Ti4C2AsSe [P-6m2, no. 187], neutral Se self-interstitial (Se_i), supercell of 32 atoms; r2SCAN; electronic DOS in a window of about ±0.4 eV centered on the Fermi energy 0.372 states/eV per atom